Computed values

Within r²SCAN, Y₂AgZnAs₂O₂ (space group No. 115) (at a temperature of 300 K) (remark: metallic, and in good metals electrons carry most of the heat; the lattice part leaves out scattering by electrons, so may be too high) is found to have an a-axis κ_ph within one 100 nm crystallite of 2.5 W/(m·K), a b-axis lattice thermal conductivity of a single 100 nm grain of 2.5 W/(m·K) and an intragranular κ_lat along the c axis (grain size 100 nm) of 0.43 W/(m·K).
Y₈Si₁₁ (space group No. 44) was studied in r²SCAN, where its a-axis resistivity at 300 K equals 70 μΩ-cm, its ρ_b(300 K) equals 34 μΩ-cm and its c-axis resistivity at 300 K equals 100 μΩ-cm.
Zn2FeAl3O8 (space group R-3m) (at 300 K) was studied in r2SCAN+U, where its 50% thermal conductivity accumulation frequency at 100 nm grain size equals 121 1/cm and its 90% thermal conductivity accumulation frequency at 100 nm grain size equals 319 1/cm.
Within r²SCAN, Mg₃TeO₆ (space group No. 148) is found to have a vibrational Helmholtz energy A_vib at 50 K of 75 meV per atom, a vibrational Helmholtz energy A_vib at 100 K of 75 meV per atom, a vibrational Helmholtz energy A_vib at 200 K of 69 meV per atom, a vibrational Helmholtz energy A_vib at 298 K of 56 meV per atom, a vibrational Helmholtz energy A_vib at 600 K of -16 meV per atom and a vibrational Helmholtz energy A_vib at 1000 K of -167 meV per atom.
Within r²SCAN, TaPt₂ (space group No. 63) (at a temperature of 300 K) is found to have a third-order anharmonic force in classically sampled thermal configurations as a percent of the harmonic force of 17, a four-phonon scattering as a percentage of all scattering of heat-carrying phonons of 10 and a percentage of lattice thermal conductivity from wave-like tunnelling of 6.
LiSi2N3 (space group Cmc21) was studied in r²SCAN, where its powder d_eff equals 0.97 pm/V, its max. d_SHG (all polarizations parallel) equals 1.52 pm/V and its Miller δ equals 0.035 pm/V.
Within r²SCAN, BaCuSi2P3 (space group P21/m) is found to have a 1D u_rms(Ba) at 0 K of 0.044 angstrom, a 1D u_rms(Cu) at 0 K of 0.054 angstrom, a 1D u_rms(Si) at 0 K of 0.050 angstrom and a 1D u_rms(P) at 0 K of 0.052 angstrom.
Electrons as charge carriers in tolovkite (IrSbS) was studied in r2SCAN + SOC, where its largest ratio of power factor to scattering time at 300 K equals 25 ×10¹⁰ W/(m K² s), its largest ratio of power factor to scattering time at 600 K equals 60 ×10¹⁰ W/(m K² s) and its largest ratio of power factor to scattering time at 900 K equals 80 ×10¹⁰ W/(m K² s).